A substitutional zinc impurity at the iron site (Zn_Fe) (site 6 of 7) in MnFe7Pt3Ni3 (#99) (7.14% Zn) was studied in DFT (r2SCAN), where its mean density of states in a window of roughly ±0.4 eV centred on EF equals 0.637 states/eV per atom, its spin polarization near EF equals -55.29 %, its net spin magnetisation per cell equals 52.83 μB and its highest spin moment of any atom equals 3.541 μB.
Within r²SCAN+D3(BJ)-ATM, a substitutional rubidium impurity at the strontium site (Rb_Sr) in SrGe2O5 (#15) (1 in 4) is found to have a net spin magnetisation per cell of 1 μB and a highest spin moment of any atom of 0.668 μB.
Within hybrid DFT (HSE06), MnP-type PdSn(110) (5.0 Å film) (remark: doubtful: it includes the strain energy of another functional's geometry) is found to have a surface energy γ of 1.03 J m⁻².
Within hybrid DFT (HSE06), TiVO4(110) (#51) (4.0 Å film) (remark: doubtful) is found to have a computed band gap of 0.79 eV.